Simulation summary

SnSiO4 (P2) by SevenNet-0+D3(BJ) (machine-learned potential) → shear modulus (Hill average) 13.66 GPa, Young's modulus (Hill average) 34.51 GPa, Poisson's ratio (Hill average) 0.263, longitudinal speed of sound in a polycrystal 3.280 km/s, transverse speed of sound in a polycrystal 1.860 km/s, elastic Debye temperature 250.9 K